| Compound | System | Method | Result |
|---|---|---|---|
| TS for gas-phase protolytic ligand exchange between VCl4 and (CH3)3CNH2 forming V((CH3)3CNH)Cl3 with release of HCl | S = 1/2 pathway | ωB97X-D3(BJ) | H-Cl distance (forming bond) 1.48 Å; H-Cl Mayer bond order (forming bond) 0.63 |
| W(OH)3Cl3···H2O precursor complex on the gas-phase protolysis pathway to W(OH)4Cl2 + HCl | singlet state | ωB97X-D3(BJ) | H-Cl distance (bond that the reaction forms) 2.31 Å; H-Cl Mayer bond order (bond that the reaction forms) 0.08 |